With PBEsol+D3, we obtain for a sheet of SbBiSeTe2 (two layers, turned 180°, Te over Se) a bilayer E_bind per unit area of 0.439 J/m^2.
Calculations on Ga3PAsSb in P3m1 with DFT (PBE) yield a mean density of states in a window of roughly ±0.4 eV centred on EF of 0.043 states/eV per atom.